Simulation summary

| formula | space group | case | method | remark | result |
|---|---|---|---|---|---|
| lanthanum palladium copper arsenide La₂PdCu₃As₄ | P4̄m2, tetragonal | Ba incorporated on the La sublattice (Ba_La), on 1 of 8 sublattice sites | r²SCAN | - | ΔE_sub 0.90 eV |
| ordered In₀.₂₅Al₀.₇₅Sb₀.₂₅As₀.₇₅ | P1, triclinic | - | r²SCANh | - | computed E_g 1.70 eV |
| gallium aluminum nitride Ga₂AlN₃ | C222₁, orthorhombic | neutral vacancy on the Ga sublattice (V_Ga) (site 1 of 2), relative to the pure elements, supercell of 48 atoms | r²SCAN+D3(BJ) | - | E_f 7.68 eV |
| Heusler NiRh₂Sn(1 1 0) surface | - | t_film = 8.6 Å | optPBE-vdW | - | N(E) within ~0.2 eV of E_F 1.236 states/eV per atom; electron spin polarization in an energy window around E_F -57.60 %; largest atomic spin magnetic moment 0.691 Bohr magnetons |
| Ta₃Nb₄Co₆ intermetallic | R3̄m, rhombohedral | - | HISS | - | computed E_g 0.00 eV |
| Na₃NbS₂Se₂ | Fmm2, orthorhombic | neutral antisite Nb on the Na sublattice (Nb_Na) (14-fold site), relative to the pure elements, supercell of 32 atoms | GGA-PBEsol | - | E_f 2.61 eV |
| lithium manganese tin selenide Li₂MnSnSe₄ | I4̄, tetragonal | - | r²SCAN | - | cell length a 5.956 Å; lattice constant c 11.52 Å |
| RhBi₄ intermetallic | P4/nbm, tetragonal | - | MACE-MPA-0 (machine-learned potential) | without LO-TO splitting | highest-frequency Γ mode without LO–TO splitting 117 cm⁻¹ |
| ScTaFe₄ intermetallic | F4̄3m, cubic | Hf incorporated on the Ta sublattice (Hf_Ta), on 1 of 4 sublattice sites | HSE | - | ΔE_sub -0.51 eV |
| Fe5Co4Pd | P4/m | (101) surface, 10.4 Å film | r²SCAN+rVV10 | doubtful | electron spin polarization in an energy window around E_F -52.15 % |
| RhCoNiAl3 | P4mm | Cu substituting for Rh, 1 in 4 | GGA-PBEsol | doubtful | net spin magnetisation per cell 1.107 Bohr magnetons |
| gold tin arsenide AuSnAs | P1, triclinic | neutral antisite As on the Au sublattice (As_Au), relative to the pure elements, supercell of 36 atoms | r²SCAN | - | E_f 1.19 eV |
| chalcopyrite P₂SnZn | - | Se incorporated on the Sn sublattice (Se_Sn), on 1 of 10 sublattice sites | r²SCAN+D3(BJ) | - | ΔE_sub 2.60 eV |
| Ti3Rh2Pt2 | C2/m | (001) surface, 12.6 Å film | r²SCAN+SOC | - | computed E_g 0.00 eV |
| GeSi₂Sn₃ | I4̄m2, tetragonal | - | r²SCAN | - | cell length a 4.278 Å; lattice constant c 18.15 Å; density ρ 4.847 g/cm³; mean nearest-neighbor separation 2.614 Å; average distance from Ge to its 4 nearest neighbors 2.640 Å |
| Au₄Ag₃ intermetallic | Immm, orthorhombic | - | EAM (force field) | - | bulk modulus B 143 GPa |
| ordered Ga₀.₈₇₅Al₀.₁₂₅As | Fmm2, orthorhombic | Zn incorporated on the Ga sublattice (Zn_Ga) (site 2 of 3), on 1 of 14 sublattice sites | PBEsol+D3 | doubtful: it includes the strain energy of another functional's geometry | ΔE_sub 0.55 eV |
| TiRuFeAl intermetallic | F4̄3m, cubic | Os incorporated on the Ru sublattice (Os_Ru), on 1 of 8 sublattice sites | GGA-PBEsol | - | ΔE_sub 0.32 eV |
| Ti₂Fe₃Pt₄ intermetallic | C2/m, monoclinic | (0 0 1)-oriented surface, t_film = 15.3 Å | BEEF-vdW | doubtful | vacuum work function 4.51 eV |
| Hf3TaNb2C6 | C2/m | (010) surface, 14.4 Å film | BEEF-vdW | doubtful: it includes the strain energy of another functional's geometry | surface energy σ 3.37 J/m^2 |
| cobalt titanium sulfide CoTi₂S₄ | C2/m, monoclinic | (1 0 0)-oriented surface, t_film = 11.0 Å | GGA-PBEsol | - | surface energy σ 2.69 J/m^2 |
| barium magnesium gold silicide BaMg₂AuSi | I4mm, tetragonal | Cd incorporated on the Au sublattice (Cd_Au), on 1 of 5 sublattice sites | AM05 | - | N(E) within ~0.4 eV of E_F 0.418 states/eV per atom |
| F₂O₆P₂Te | P3̄, trigonal | 2D sheet, 2 monolayers | r²SCAN+D3(BJ) | - | E_vac − E_CBM 3.14 eV |
| PdAl₂ intermetallic | Fm3̄m, cubic | - | HSE | - | N(E) within ~0.4 eV of E_F 0.342 states/eV per atom |